DFT results

TmPO4 (space group I41/amd) by r2SCAN shifted to the HSE06 gap -> RI at 589 nm (polarization ⊥ c) 1.72, nc(589 nm) 1.79; vs experiment: refractive index = 1.678 (at 589 nm, in the basal plane), refractive index = 1.849 (at 589 nm, along c)
LaAuSi (space group P63/mmc) by r2SCAN -> ρλ along the worst axis 72.7 ×10⁻¹⁶ Ω m²